formula; symmetry; system; method; volume [Å³/atom]
EuZnIn; Imm2; -0.8% biaxial strain in the (001) plane; r2SCAN meta-GGA; 24.8